DFT results

rhombohedral lanthanum aluminate in R-3c, Ni dopant on an Al site, in its lowest form at each charge | HSE06 (remark: rough, as the host's stress is far from linear; not checked against measurements) | change in defect formation energy at -1.5% volumetric strain under hydrostatic deformation, charge state +1, Fermi level at the VBM: -16 meV | change in defect formation energy at +1.5% volumetric strain under hydrostatic deformation, charge state +1, Fermi level at the VBM: 14 meV | formation enthalpy change of the defect in charge state +1 with -2% equibiaxial strain in the (001) plane, Fermi energy at the valence-band edge: -19 meV | formation enthalpy change of the defect in charge state +1 with +2% equibiaxial strain in the (001) plane, Fermi energy at the valence-band edge: 77 meV | E_form(ε = -1%) − E_form(ε = 0), uniaxial σ ∥ [100], q = +1, E_F = E_V, lowest-energy orientation: 72 meV | E_form(ε = +1%) − E_form(ε = 0), uniaxial σ ∥ [100], q = +1, E_F = E_V, lowest-energy orientation: 30 meV